Simulation summary

r2SCAN's bands fitted to HSE06's (with spin-orbit coupling) predicts that In4Sb2S9 (space group P-3c1, No. 165) has a HSE06+SOC band gap of the bands used of 1.42 eV.

r2SCAN's bands fitted to HSE06's (with spin-orbit coupling) predicts that arsenopyrite-type RuSbTe (space group P21/c, No. 14) has a HSE06+SOC band gap of the bands used of 1.07 eV.

r2SCAN's bands fitted to HSE06's (with spin-orbit coupling) gives Al2GeTe (space group I-42d, No. 122) a HSE06+SOC band gap of the bands used of 1.45 eV.

r2SCAN's bands fitted to HSE06's (with spin-orbit coupling) gives β-NaFeO2-type cadmium germanium nitride a HSE06+SOC band gap of the bands used of 2.27 eV.

r2SCAN's bands fitted to HSE06's (with spin-orbit coupling) gives AlCdAgTe3 (space group Cm, No. 8) a HSE06+SOC band gap of the bands used of 1.22 eV.

r2SCAN's bands fitted to HSE06's (with spin-orbit coupling) predicts that stannite-type HgCu2SiTe4 (temperature: 900, bands: hse06, carriers: electrons, doping: 19) has a HSE06+SOC band gap of the bands used of 0.68 eV.

r2SCAN's bands fitted to HSE06's (with spin-orbit coupling) predicts that Bi2CaTe4 (space group R-3m, No. 166) has a HSE06+SOC band gap of the bands used of 0.12 eV.

r2SCAN's bands fitted to HSE06's (with spin-orbit coupling) predicts that CaGeSe2 (space group R-3m, No. 166) (temperature: 900, bands: hse06, carriers: holes, doping: 19) has a HSE06+SOC band gap of the bands used of 1.91 eV.

r2SCAN's bands fitted to HSE06's (with spin-orbit coupling) predicts that InTeS (space group P21/c) has a HSE06+SOC band gap of the bands used of 0.46 eV.

r2SCAN's bands fitted to HSE06's (with spin-orbit coupling) predicts that ordered In0.5Al0.5Sb (space group P-4m2, No. 115) has a HSE06+SOC band gap of the bands used of 0.96 eV.

r2SCAN's bands fitted to HSE06's (with spin-orbit coupling) predicts that Ba2SnTe3 (space group C2/c) has a HSE06+SOC band gap of the bands used of 2.14 eV.

r2SCAN's bands fitted to HSE06's (with spin-orbit coupling) gives CdI2-type hafnium(IV) selenide (temperature: 600, bands: hse06, carriers: holes, doping: 19) a HSE06+SOC band gap of the bands used of 0.96 eV.

r2SCAN's bands fitted to HSE06's (with spin-orbit coupling) gives ordered BeTe0.6Se0.4 (space group I-4m2, No. 119) a HSE06+SOC band gap of the bands used of 2.34 eV.

r2SCAN's bands fitted to HSE06's (with spin-orbit coupling) predicts that Na2PdO2 (space group Immm) has a HSE06+SOC band gap of the bands used of 3.24 eV.

r2SCAN's bands fitted to HSE06's (with spin-orbit coupling) predicts that ordered Mg0.8Zn0.2Se (space group Cmc21, No. 36) (temperature: 900, bands: hse06, carriers: holes, doping: 19) has a HSE06+SOC band gap of the bands used of 3.27 eV.

r2SCAN's bands fitted to HSE06's (with spin-orbit coupling) predicts that InLi5S4 (space group Pmmn, No. 59) has a HSE06+SOC band gap of the bands used of 4.00 eV.

r2SCAN's bands fitted to HSE06's (with spin-orbit coupling) gives AuCdCuSiTe4 (space group I-4, No. 82) a HSE06+SOC band gap of the bands used of 0.88 eV.

r2SCAN's bands fitted to HSE06's (with spin-orbit coupling) predicts that ordered In1.5Ga0.5O3 (space group R3, No. 146) (temperature: 900, bands: hse06, carriers: electrons, doping: 19) has a HSE06+SOC band gap of the bands used of 3.01 eV.

r2SCAN's bands fitted to HSE06's (with spin-orbit coupling) gives AlCdCuS3 (space group Cm, No. 8) a HSE06+SOC band gap of the bands used of 1.93 eV.

r2SCAN's bands fitted to HSE06's (with spin-orbit coupling) predicts that B1 magnesium selenide has a HSE06+SOC band gap of the bands used of 2.51 eV.

r2SCAN's bands fitted to HSE06's (with spin-orbit coupling) predicts that Cu2SiTe3 (space group Cc, No. 9) has a HSE06+SOC band gap of the bands used of 0.68 eV.

r2SCAN's bands fitted to HSE06's (with spin-orbit coupling) gives double perovskite PtMgLa2O6 a HSE06+SOC band gap of the bands used of 3.89 eV.

r2SCAN's bands fitted to HSE06's (with spin-orbit coupling) gives MgHgCd2S4 (space group I-42m) a HSE06+SOC band gap of the bands used of 2.21 eV.

r2SCAN's bands fitted to HSE06's (with spin-orbit coupling) gives ZnSiAsP (space group I212121) a HSE06+SOC band gap of the bands used of 1.77 eV.

r2SCAN's bands fitted to HSE06's (with spin-orbit coupling) predicts that TlBSe3 (space group Cc, No. 9) has a HSE06+SOC band gap of the bands used of 1.47 eV.

r2SCAN's bands fitted to HSE06's (with spin-orbit coupling) predicts that Y3GaS6 (space group R3) has a HSE06+SOC band gap of the bands used of 2.53 eV.

r2SCAN's bands fitted to HSE06's (with spin-orbit coupling) predicts that SnPtTh (space group F-43m, No. 216) has a HSE06+SOC band gap of the bands used of 0.95 eV.

r2SCAN's bands fitted to HSE06's (with spin-orbit coupling) predicts that Ag2CdSiS4 (space group I-42m) has a HSE06+SOC band gap of the bands used of 2.11 eV.

r2SCAN's bands fitted to HSE06's (with spin-orbit coupling) gives PbCuAsO4 (space group P-1) a HSE06+SOC band gap of the bands used of 3.05 eV.

r2SCAN's bands fitted to HSE06's (with spin-orbit coupling) predicts that SnBeCu2Te4 (space group I-4, No. 82) has a HSE06+SOC band gap of the bands used of 0.70 eV.

r2SCAN's bands fitted to HSE06's (with spin-orbit coupling) gives BeZnTe2 (space group P-4m2, No. 115) a HSE06+SOC band gap of the bands used of 2.21 eV.

r2SCAN's bands fitted to HSE06's (with spin-orbit coupling) gives ZnLi2SiTe4 (space group I-42m, No. 121) a HSE06+SOC band gap of the bands used of 1.56 eV.